r2SCAN run on amorphous GaZnO_x (Ga/Zn = 1/2), Zn atom (bonded to 5 O; 3.12 Å from the defect) at interstitial H (charge -1; as a hydroxyl; nearest metals Zn at 2.4 Å, Zn at 2.4 Å, Ga at 2.5 Å, Zn at 2.9 Å and Zn at 3.1 Å) (remark: not checked against measurements; a learned potential made the glass; metals trap two of the electrons, and in HSE06 such forms are almost never as stable as charge +1; includes a lasting rearrangement of the glass; without the cell's charged background, about 0.2 eV higher per unit of positive charge; with the core hole its sign may differ) finished: initial-state chemical shift of the Zn 1s binding energy from its mean in the defect-free film = -0.36 eV, initial-state Zn 1s core-level shift (CLS) from the same atom's binding energy in the pristine structure = 0.11 eV
r2SCAN run on amorphous InZnO_x (In/Zn = 1/5), Zn atom (bonded to 4 O; 2.70 Å from the defect) at interstitial H (charge -1; as a hydroxyl; nearest metals Zn at 2.4 Å, Zn at 2.4 Å, Zn at 2.7 Å, Zn at 2.7 Å and Zn at 3.0 Å) (remark: not checked against measurements; a learned potential made the glass; it may ionize in a larger cell; metals trap two of the electrons, and in HSE06 such forms are almost never as stable as charge +1; includes a lasting rearrangement of the glass; without the cell's charged background, about 0.2 eV higher per unit of positive charge; with the core hole its sign may differ) finished: initial-state chemical shift of the Zn 1s binding energy from its mean in the defect-free film = 0.06 eV, initial-state Zn 1s core-level shift (CLS) from the same atom's binding energy in the pristine structure = 0.09 eV